Calculated properties

Task: estimate the harmonic transition-state theory on r²SCAN+rVV10//rev-vdW-DF2 result for the (CH₃)₂NNH₂* → CH₃N(CH₂)NH₂* + H* step on the (0001) facet of Ru precovered with 0.6 p-cymene per nm² (1.59 nm² cell, cymene: p-cymene) (remark: the same calculation in rev-vdW-DF2 missed its lab check on clean surfaces' barriers; any barrier to entering the layer is left out; may be too fast, as any rise to the separated fragments isn't counted).
Answer: log10(reaction probability per collision from the gas) at 300 °C, site blocking by the layer ignored 0.0

Q: What does harmonic transition-state theory on optB88-vdW//rev-vdW-DF2 give for the dissociation of adsorbed CH₃OH into CH₂OH* and H* on Rh(211) bearing 1.7 hexafluoroacetylacetonate per nm² (1.78 nm² cell, hfac: hexafluoroacetylacetonate) (remark: the same calculation in rev-vdW-DF2 missed its lab check on clean surfaces' barriers; the layer has a lower arrangement that the search missed; the layer rearranges into a higher form than its reference, and a lower one may exist; the search may have missed a lower arrangement of the layer; any barrier to entering the layer is left out)?
A: The log10(reaction probability per collision from the gas) at 300 °C, site blocking by the layer ignored is 0.0.

Q: What does harmonic transition-state theory on RPBE//rev-vdW-DF2 give for the reaction CH3OH* → CH3* + OH* on Ir(111) precovered with 9.7 O per nm² (1.03 nm² cell) (remark: the barrier may be too high, as the path starts above the reactants' lowest state; the layer rearranges into a higher form than its reference, and a lower one may exist; the search may have missed a lower arrangement of the layer)?
A: The log10(reaction probability per collision from the gas) at 300 °C, site blocking by the layer ignored is -25.9.